Computed values

Calculations on Nb4W [R-3m, no. 166] with r2SCAN meta-GGA yield a DOS within ~0.2 eV of EF of 1.087 states/eV per atom.